DFT results

Cu6Al2Si in Immm by r2SCAN → mass density 7.05 g/cm3, E$_{hull}$ (compound itself excluded from the hull) 60 meV atom⁻¹, cohesive energy per atom 4.04 eV/atom, N(E$_F$) 0.24 per eV per atom